Computed values

[r²SCAN+rVV10] clean (10-10) face of GaN in which one silicon atom occupies the nearest like surface site sharing no bond with the reaction site, reaction NH3(g) → NH2* + H* (dissociative adsorption; NH2 goes to the Ga atom and H to the N atom) at two bonded surface atoms (bare Ga and bare N), 1.32 nm² simulation cell: TS distance between the N and Ga atoms that become bonded = 1.97 Å, TS distance between the H and N atoms that become bonded = 1.38 Å, R(N-H) in the transition-state geometry, bond broken = 1.28 Å, lower bound on the imaginary vibrational wavenumber of the transition state = 1406 1/cm
[HSE06 hybrid DFT] single oxygen vacancy near the interface between (100)-oriented orthorhombic HfO2 and the amorphous SiO2 beneath it, at a depth of 4.5 Å inside the orthorhombic HfO2, measured from interface 2, with 3 Hf nearest neighbours (remark: one site in one model): total spin magnetization in charge state +1 = 1 Bohr magnetons, nearest Hf–Hf spacing across the vacancy for q = +1 = 3.59 Å, peak single-atom spin from Hirshfeld population analysis, on Hf, in the +1 charge state = 0.28 Bohr magnetons
[rev-vdW-DF2] CH3CCH3 adsorbed on Al/Cu-terminated η2-CuAl(001) (axes b < c < a): q_ads (Bader) = -1.27 e, work function shift on adsorption at 1 adsorbate per 1.23 nm² = 0.07 eV, highest harmonic vibrational frequency of the adsorbate = 2921 1/cm
[binary-encounter-Bethe (BEB) theory on G0W0 levels//ωB97X-D3(BJ)] gaseous SiBr3, name: tribromosilyl radical (remark: not checked against measurements): electron kinetic energy at the ionisation cross-section peak (E_peak) = 60 eV